Computed values

HSE06 on r²SCAN geometries predicts that a Ga atom (bonded to 5 O; 3.95 Å from the defect) at an O vacancy holding one H (charge +1; as H on metal; the missing O was bonded to 3 Ga; nearest metals Ga at 1.8 Å, Ga at 1.9 Å, Ga at 2.4 Å, Ga at 3.3 Å and Ga at 3.6 Å) in a-Ga2O3 (remark: such values missed their lab check; a learned potential made the glass; the sign means little, as η is near 1) has a ⁷¹Ga quadrupolar coupling constant C_Q of -11.0 MHz.

a mean-field microkinetic model on RPBE//rev-vdW-DF2 (worse than guessing on published processes) gives thermal atomic layer deposition of Mo on Mo(110) using Mo(C6H6)2, NH3 and H2, pulsed in that order (doses: 10 Pa for 2 s then 100 Pa for 10 s then 100 Pa for 10 s, with 5 s purges) (remark: this model missed its lab check; the model has no sink for the precursor's carbon, so any that stays limits growth; self-limited growth, with solid Mo2C favoured; the precursor alone deposits more if its residues can form a compound; growth that counts as self-limited may still rise with the dose) a net growth per cycle (GPC) of Mo at 300 °C of 3.8 atoms/nm² and a net growth per cycle (GPC) of Mo at 400 °C of 4.8 atoms/nm².

DFT (r2SCAN) gives InP in F-43m (in hydrostatic tension) a deformation energy at mean linear strain εm = 0.8% of 3.2 meV/atom, a deformation energy at mean linear strain εm = 2% of 18.6 meV/atom, a deformation energy at mean linear strain εm = 4% of 68.9 meV/atom, a deformation energy at mean linear strain εm = 6% of 144.4 meV/atom, a deformation energy at mean linear strain εm = 8% of 239.3 meV/atom and a deformation energy at mean linear strain εm = 10% of 348.9 meV/atom.

ωB97M-V//r²SCAN+rVV10 predicts that hexafluoroacetylacetone (enol) adsorbed on bare bixbyite Y2O3(111) (coverage 0.52 per nm², reacted: split into C5HO2F6 (on Y) and H (on O), 1 O-H bond opened) (remark: not checked against measurements; other products may be lower) has a reactive chemisorption energy, gas-phase reference (negative = exothermic) of -4.12 eV.

LAK on r²SCAN geometries gives a Zn atom (neighbours O at 1.92, 1.96 and 1.97 Å; H at 1.68 and 1.78 Å; nearest metal Ga at 3.10 Å; 1.68 Å from the defect) at an O vacancy holding two H (charge +1; as two H on metals; the missing O was bonded to 2 Ga and 1 Zn; nearest metals Ga at 2.0 Å, Zn at 2.0 Å, Ga at 2.4 Å, Zn at 3.1 Å and Ga at 3.2 Å) in amorphous Ga-Zn oxide (Ga:Zn = 1:1) (remark: a learned potential made the glass; the structure isn't a minimum in HSE06; the isotropic part lacks core polarization; this form is never the stable one in HSE06) a contact hyperfine coupling to the Zn-67 nucleus of -41.8 MHz, a principal ⁶⁷Zn HFCC (smallest in magnitude) of -30.3 MHz, a ⁶⁷Zn HFC tensor principal value of intermediate magnitude of -40.5 MHz and a zinc-67 principal hyperfine parameter A of largest magnitude of -54.5 MHz.

transition-state theory on ωB97M-V//r²SCAN+rVV10 predicts that dicarbonyl(cyclopentadienyl)cobalt adsorbed on methylated amorphous SiO2 with 2.8 Si-CH3/nm² and 1.4 OH/nm² (model of SiOCH) (supercell area of 1.45 nm²) (remark: not checked against measurements; one patch of a glass that a learned potential made; the slab may have a lower form) has an Arrhenius E_des for intact molecular desorption at 250 °C of 0.69 eV, a log10[k_des,mol (s⁻¹)] at 150 °C of 9.3, a log10[k_des,mol (s⁻¹)] at 250 °C of 10.9, a log10[k_des,mol (s⁻¹)] at 350 °C of 11.9 and a log10[k_des,mol (s⁻¹)] at 450 °C of 12.7.

PBEsol ΔSCF on r²SCAN+rVV10 geometries predicts that an O atom (in C8H10O2Ru; bonded to C; one of 2 alike) of the adsorbed product of the step Ru(dmbd)(CO)3 → Ru(dmbd)(CO)2* + CO* (dmbd = 2,3-dimethylbutadiene) on uncovered (111) face of aluminum (surface coverage 0.91 nm⁻²) (remark: not checked against measurements; the product may have lower forms) has a work-function-corrected O 1s binding-energy shift (φ of the adsorbate-free surface added) relative to C-bound O in the free Ru(dmbd)(CO)3 molecule of -2.24 eV.

r²SCAN+rVV10 gives a 4-layer stack of InSe in AbbA CaaC BccB CbbC stacking (sites lettered from the bottom, anions in capitals) a vdW gap d_vdW between layers 1 and 2 from the bottom (atomic plane to atomic plane) of 3.119 angstrom, a vdW gap d_vdW between layers 2 and 3 from the bottom (atomic plane to atomic plane) of 3.112 angstrom and a vdW gap d_vdW between layers 3 and 4 from the bottom (atomic plane to atomic plane) of 3.164 angstrom.

r²SCAN-D4//ωB97X-D3(BJ) predicts that the gas-phase dissociative ionization e⁻ + Me-amd → CH3NCCH3⁺ + NMe + 2 e⁻ (parent molecule: the neutral radical of the N,N'-dimethylacetamidinato ligand) (remark: not checked against measurements) has a thermochemical threshold Eth(0 K) of 9.06 eV.

optB88-vdW//rev-vdW-DF2 gives SiHF* → SiF* + H* on Co/Si-terminated CoSi(100) (remark: not checked against measurements) a reaction energy E_rxn, non-interacting separate adsorbates of 0.19 eV.

r²SCAN+rVV10 gives a shorted MFM stack of CoAl(110)/o-HfO2(001) (Pca21)/CoAl(110) (single-domain film of 8 cation layers, sharp interfaces, CoAl (CsCl structure) strained to the film lattice, P relative to cubic fluorite) (remark: not checked against measurements) a mean bulk cation–anion polar displacement along the out-of-plane direction of 0.29 angstrom.

transition-state theory on r²SCAN+rVV10 gives the reaction RuCp2 → C10H9Ru* + H* (by C-H scission, with the H going to the surface's N; RuCp2 = bis(cyclopentadienyl)ruthenium) at a full inhibitor layer of ethanol (bound by EtOH → C2H5O* + ½ H2; 6.7 per nm²) on pristine (100) surface of TiN (surface cell area 1.78 nm², p = 10 Pa) (remark: not checked against measurements; from a constrained structure, not a true saddle; the final products' energy is unknown; with estimated vibrations) a log₁₀ of the net reaction rate per surface site (s⁻¹) at 150 °C, side reactions ignored of -41.8, a log₁₀ of the net reaction rate per surface site (s⁻¹) at 250 °C, side reactions ignored of -33.7 and a log₁₀ of the net reaction rate per surface site (s⁻¹) at 350 °C, side reactions ignored of -28.2.

transition-state theory on HSE06-D3(BJ)//r²SCAN+rVV10 predicts that the reaction N-H* + SiH2Cl2 → N-SiH2Cl* + HCl (first ligand exchange) on β-Si3N4(0001) with mixed NH2 (6.0 per nm²) and NH (6.0 per nm²) termination (surface supercell of 1.50 nm²) (remark: r2SCAN+rVV10 missed its lab check on barriers; the products lie above the transition state; the saddle may be that of another motion) has a log10 of the rate in s⁻¹ per unoccupied site for gas-phase reactant at 1 Torr crossing the barrier at 100 °C of 4.1, a log10 of the rate in s⁻¹ per unoccupied site for gas-phase reactant at 1 Torr crossing the barrier at 200 °C of 3.2, a log10 of the rate in s⁻¹ per unoccupied site for gas-phase reactant at 1 Torr crossing the barrier at 300 °C of 2.7, a log10 of the rate in s⁻¹ per unoccupied site for gas-phase reactant at 1 Torr crossing the barrier at 400 °C of 2.3, a log10(k/s⁻¹) from the adsorbed state at 100 °C of 8.1 and a log10(k/s⁻¹) from the adsorbed state at 200 °C of 9.0.

PBE0-D3(BJ)/SMD//B3LYP-D4 predicts that the aqueous cleavage of the Si-O bond of Si(OSi(OH)3)2(OH)-OSi(OH)3 (a cluster model of SiO2) by F⁻ (3 additional explicit water molecules, 1 M etchant, associative mechanism) (remark: this method missed its lab check; the change with temperature is unreliable) has a log10 of the pseudo-first-order Eyring rate constant per bond in s⁻¹ at 80 °C and 1 mol/L etchant of 2.8.

hybrid DFT (HSE06) gives H on O's site in ZrO2 in Pca21 (on the 4a site with 3 Zr + 1 O neighbours at a mean 2.23 Å) (remark: the carriers may be the host's own; a further charge may be stable; this method missed its lab check) an upper limit of the stable charge-state range of 1 e and a lowest stable charge state of -1 e.

DFT (r2SCAN) predicts that SiC in P63mc (4H polytype, in tension along [10-11], other stresses relaxed) has a tensile stress (true) at 1% extension of 4.67 GPa, a tensile stress (true) at 2.5% extension of 11.4 GPa, a tensile stress (true) at 5% extension of 21.7 GPa, a tensile stress (true) at 7.5% extension of 30.7 GPa, a tensile stress (true) at 10% extension of 38.5 GPa and a tensile stress (true) at 12.5% extension of 44.9 GPa.

RPBE//rev-vdW-DF2 predicts that MoO2Br2* → MoOBr2* + O* on the Mo/N-terminated β-Mo2N(001) surface (remark: this method puts whole depositions too far uphill) has a reaction energy E_rxn, non-interacting separate adsorbates of 1.35 eV.

optB88-vdW//rev-vdW-DF2 gives IrHF5(a) → IrF5(a) + H(a) on the Ir(111) facet (remark: this method puts whole depositions too far uphill) a reaction energy E_rxn, non-interacting separate adsorbates of -0.59 eV.

ωB97M-V/SMD//B3LYP-D4 predicts that H3PO4-assisted hydrolysis of the Si–N bond in the silicon oxynitride cluster model Si(NHSiH3)(OSiH3)(OH)-NHSiH3 in aqueous solution (3 additional explicit water molecules, 1 M etchant, associative mechanism) (remark: this method missed its lab check) has a free energy of the pre-reaction complex with respect to the isolated reactants at 25 °C of 31.0 kJ mol⁻¹, a ΔG_TS1 relative to the sum of the isolated reactants (Si–O bond making, T = 25 °C) of 51.2 kJ mol⁻¹, a relative free energy ΔG of the adduct IM1 at 25 °C (separated reactants taken as zero) of 38.0 kJ mol⁻¹, a Gibbs free energy of the second intermediate (adduct) relative to the separated reactants at 25 °C of 27.4 kJ mol⁻¹, a G_rel of the 3rd TS (Si-N bond-breaking step, T = 25 °C, zero at isolated reactants) of 36.4 kJ mol⁻¹ and a ΔG of the product complex vs. separated reactants (25 °C) of -29.2 kJ mol⁻¹.

hybrid DFT (HSE06) predicts that a silicon dangling bond back-bonded to three nitrogen atoms near the interface of Si3N4 on polar GaN faces (1.0 Å into the amorphous Si3N4 from interface 2, the N face, (000-1), of GaN against Si3N4, total charge +1, reaction: Si-H + H on an anion → bare Si + H2) (remark: one path at one site in one model; the bonds that change differ from those named; not checked against measurements) has an initial-state energy relative to an isolated neutral dangling bond, gas-phase H2 and a hole at the valence-band maximum of GaN of -4.38 eV, a transition-state energy relative to an isolated neutral dangling bond, gas-phase H2 and a hole at the valence-band maximum of GaN of -2.48 eV and a final-state energy minus the summed energies of the lone neutral dangling bond, gas-phase H2 and a hole at the GaN valence band edge of -2.85 eV.

rev-vdW-DF2//r²SCAN+rVV10 predicts that WF6 adsorbed on freestanding monolayer h-BN (non-dissociative adsorption, θ = 0.74 nm⁻²) (remark: not checked against measurements) has an adsorption energy, defined as E(adsorbate/surface) − E(surface) − E(free adsorbate) of -0.22 eV.

DFT (r2SCAN) gives β-Ga2O3:Mo (C2/m) with [Mo] = 1.6×10²¹ cm⁻³ (4.17% of the Ga sites) (ordered array of neutral impurities, 6 nearest-neighbor O, pure host's r2SCAN lattice, spin-orbit coupling neglected) (remark: not checked against measurements) a calculated intrinsic band gap of the host material of 2.964 eV.

DLPNO-CCSD(T)/CBS//B3LYP-D4 plus ωB97M-V/SMD solvation predicts that the aqueous cleavage of the Si-Si bond of Si(SiH3)2(OH)-SiH3 (a cluster model of silicon) by F⁻ (2 further explicit waters, etchant at 1 mol/L, associative path) (remark: this method missed its lab check; in ωB97M-V/SMD it lies below a neighboring minimum, so is no barrier from that side) has a Gibbs energy ΔG of transition state 3 (hydrogen transfer step) with respect to infinitely separated reactants at 25 °C of 42.4 kJ mol⁻¹.

scalar-relativistic PBE0 predicts that an isolated pair of neutral Ag and Ir atoms (lowest electronic state found, relative to the separate atoms) (remark: not checked against measurements; lacks spin-orbit coupling, which matters here) has an interaction potential at an internuclear distance of 1.1 Å of 168.0 eV, an interaction potential at an internuclear distance of 1.2 Å of 107.8 eV, an interaction potential at an internuclear distance of 1.3 Å of 69.35 eV, an interaction potential at an internuclear distance of 1.4 Å of 44.39 eV, an interaction potential at an internuclear distance of 1.5 Å of 28.32 eV and an interaction potential at an internuclear distance of 1.6 Å of 17.91 eV.

r²SCAN+rVV10 gives an F atom (bonded to 2 Zn of the surface) of reacted F2 (split into F (on Ga and Zn) and F (on Zn)) on pristine am-InGaZnO4 surface (surface coverage 0.86 nm⁻²) (remark: one small patch, and a learned potential made the glass; other products may be lower) a shortest F–Zn bond length to the surface of 1.93 angstrom, a longest F–Zn bond length to the surface of 2.10 angstrom and a height h above the top non-H atom of the adsorbate-free slab of -2.0 angstrom.

LAK on r²SCAN geometries predicts that an In atom (bonded to 6 O at 2.03 to 2.49 Å) in amorphous In-Ga-Zn oxide (In:Ga:Zn = 1:3:6) (defect-free, quenched sample 4) (remark: such values missed their lab check, which had only other elements; a learned potential made the glass; the sign means little, as η is near 1) has a ¹¹⁵In quadrupolar coupling constant C_Q of 354 MHz.

rev-vdW-DF2 predicts that Ta(NH2)Cl4 on N-terminated ε-TaN(10-11) (remark: a bond is so stretched that an adsorbate may be little more than its pieces; some starts fell apart, so it may be short-lived) has a net Bader charge of the adsorbate of -0.94 e, a work function shift on adsorption at 1 adsorbate per 1.12 nm² of 0.78 eV and an upper end of the adsorbate's harmonic vibrational spectrum of 3390 cm⁻¹.

r²SCAN with half a core hole predicts that an O atom (neighbours Ga at 1.85 Å (which has 4 O), Zn at 1.92 Å (4 O), Zn at 1.93 Å (4 O)) in amorphous oxide with a metal composition of In:Ga:Zn = 1:3:2 (melt-quench model no. 2, without defects, 1 eV smearing, energy calibration from the experimental ZnO peak position) (remark: such values missed their lab check; a learned potential made the glass) has a X-ray absorption onset E_onset at the O K edge (0.25 Mb criterion) of 531.97 eV, an intensity-weighted mean energy of the O K-edge absorption (528–548 eV) of 539.00 eV, a 1st peak energy in O K-XANES (of 3 peaks) of 534.7 eV, an energy of the 2nd of 3 peaks in the O K-edge XANES of 536.8 eV and an O K-edge absorption peak energy (3rd of 3 peaks) of 543.4 eV.

PBE0-D3(BJ)//ωB97X-D3(BJ) gives gaseous CoF2(NH2) (name: amidodifluorocobalt) (remark: not checked against measurements; a structure keeps a stray imaginary mode; not a one-electron transition, so may not be a spectrum's first strong band) an E(neutral) − E(anion) at the anion's equilibrium geometry of 3.17 eV.

optB88-vdW//rev-vdW-DF2 predicts that the reaction Pt(MeCp)(CH3)3(g) + SiH2Cl2(g) → PtSi(s) + cyclo[C(CH2)CHCHCHCH](g) + 3/2 C2H4(g) + 2 H2(g) + 2 HCl(g) (remark: this method missed its lab check, putting depositions too far uphill) has a ZPE-uncorrected reaction energy (electronic energies only) of 1.79 eV, a free energy change of the reaction at 200 °C, 1 bar of each gas of -1.43 eV, a free energy change of the reaction at 300 °C, 1 bar of each gas of -1.99 eV and a free energy change of the reaction at 400 °C, 1 bar of each gas of -2.56 eV.

PBEsol on r²SCAN geometries predicts that an extra Ag atom in amorphous SiO2 (charge 0, mean over cells) (remark: not checked against measurements; a learned potential made the glass) has an Em for migration 10 Å away from the lowest-energy site of 0.52 eV.

r²SCAN+rVV10 gives tricarbonyl(trimethylenemethane)ruthenium adsorbed on a full inhibitor layer of butanethiol (bound by BuSH + OH* → C4H9S* + H2O; 5.6 per nm²), less one molecule per cell, on Cu native-oxide surrogate, Cu2O(100) with 5.6 bridging OH per square nanometer (supercell area of 1.43 nm²) a shortest H···H distance between the molecule and an inhibitor of 2.19 angstrom, a height of the precursor's Ru relative to the undisturbed layer's topmost non-H atom of 1.9 angstrom and a net molecular charge in the adsorbed state (Bader partitioning) of -0.02 e.